Formula & Case & Functional & Remark & Result \\
\hline
gaseous PH2(iPr) & name: isopropylphosphine & G0W0@ωB97X-D3(BJ)//ωB97X-D3(BJ) & not checked against measurements & vertical ionization energy from occupied level 11 (counted from the HOMO, degenerate levels as one) 20.8 eV; vertical ionization energy from occupied level 12 (counted from the HOMO, degenerate levels as one) 22.5 eV; vertical ionization energy from occupied level 13 (counted from the HOMO, degenerate levels as one) 25.2 eV \\
gaseous Si(allyl)H3 & name: (allyl)silane & G0W0@ωB97X-D3(BJ)//ωB97X-D3(BJ) & not checked against measurements & vertical ionization energy from occupied level 11 (counted from the HOMO, degenerate levels as one) 22.4 eV; vertical ionization energy from occupied level 12 (counted from the HOMO, degenerate levels as one) 25.1 eV \\